Calculated properties

Within r²SCAN, a (100)-oriented tetragonal Al$_{27}$Cu$_{8}$LiAs$_{18}$Se$_{18}$ surface (space group P$\bar{4}$m2, No. 115) (remark: may be polar) is found to have a surface formation energy of 0.73 J m-2.

Within r²SCAN, a (010)-oriented monoclinic ordered Sc$_{0.25}$Ga$_{0.75}$N surface (space group Cm, No. 8) is found to have an ionisation energy of 5.08 eV.

Within r²SCAN, a (100)-oriented triclinic Cr$_{7}$Sr$_{8}$TeO$_{32}$ surface (space group P1, No. 1) (non-spin-polarized) is found to have a surface formation energy of 0.38 J m-2.

rhombohedral GaHgSbTe (space group R3m, No. 160) was studied in HSE, where its V/N equals 31.9 Å^3/atom.

a (110)-oriented tetragonal Pt$_{4}$La$_{4}$Sr surface (space group I4/m, No. 87) was studied in RPBE, where its E$_{ad}$ of H using RPBE equals -0.27 eV, its E$_{ads}$ of CO (RPBE) equals -0.624 eV and its RPBE ΔΔE_ads (H − CO) equals 0.36 eV.

Within r²SCAN, against HSE06's band edges, a hydrogen interstitial (H$_\text{i}$) in monoclinic Pb$_{3}$GeO$_{5}$ (space group P2$_{1}$, No. 4) is found to have a defect donor level below the conduction band edge of 0.62 eV, an acceptor level above the VBM of 2.69 eV, a depth of the defect's deepest level from the nearer band edge of 0.62 eV and a formation energy of H_i⁺ at the VBM relative to H$_{2}$ gas of -1.26 eV.

Within HSE, orthorhombic CuLuSrS$_{3}$ (space group Cmcm, No. 63) is found to have a calculated electronic band gap of 2.32 eV.

A nitrogen interstitial (N$_\text{i}$) in orthorhombic Ga$_{2}$Mg$_{4}$Ac (space group Cmmm, No. 65) was studied in r²SCAN, where its binding energy of a single interstitial N atom equals 1.39 eV, its change in cell volume induced by one extra nitrogen atom equals -0.7 Å³ and its M$_{tot}$(host cell + one N atom) − M$_{tot}$(host cell) equals 0.00 μB.

Within r²SCAN, tetragonal Rh$_{4}$La$_{2}$CaGe$_{3}$ (space group P$\bar{4}$m2, No. 115) is found to have a density of 8.01 g/cm³, a decomposition energy ΔE$_{d}$ (compound minus competing phases) of 58 meV/atom, a cohesive energy of 5.20 eV atom⁻¹ and a DOS at the Fermi level of 0.58 per eV per atom.

a (10$\bar{1}$4)-oriented rhombohedral ZrCaN$_{2}$ surface (space group R$\bar{3}$m, No. 166) was studied in r²SCAN, where its electron affinity (semilocal DFT) equals 2.67 eV and its semilocal IP equals 3.50 eV.

Within r²SCAN+U, ilmenite cobalt metatitanate is found to have a G of 77 GPa and a modulus of elasticity of 204 GPa.

Within r²SCAN+rVV10, the (100) facet of cubic CoSb$_{3}$ (cobalt triantimonide) (space group Im$\bar{3}$, No. 204) is found to have an electron affinity (semilocal DFT) of 4.28 eV and a semilocal IP of 4.77 eV.

Within r²SCAN, GdY2Ni9 (space group R-3m) is found to have a largest atom-resolved magnetic moment of 7.10 μB, a magnetization of 0.36 T, a magnitude of the spin polarization at the Fermi level of 36 % and an energy advantage of parallel spin alignment over the best alternative arrangement of -59 meV per magnetic atom.

Within r²SCAN, rhombohedral YInO$_{3}$ (yttrium indate) (space group R$\bar{3}$, No. 148) is found to have a net magnetic moment μ of 0.00 μ_B/atom.

Within r²SCAN, tetragonal Ir$_{4}$Ni$_{5}$ (space group I4/mmm, No. 139) is found to have a G of 131 GPa and a modulus of elasticity of 338 GPa.

A neutral zinc vacancy (V$_\text{Zn}$) in orthorhombic InZnAsTe (space group Pmn2$_{1}$, No. 31) was studied in r²SCAN+rVV10 (remark: unsure), where its M$_{tot}$(with vacancy) − M$_{tot}$(pristine) equals 0.00 μB.